| Formula | Symmetry | System | Method | Result |
|---|---|---|---|---|
| Rb3AuI2 | Immm, No. 71 | - | r2SCAN | calculated band gap 3.8 eV |
| MgTa2O6 | P42/mnm | +0.8% uniaxial strain along [110] | r2SCAN | strain energy 0.840 meV/atom; uniaxial normal stress (compression negative) 2.935 GPa |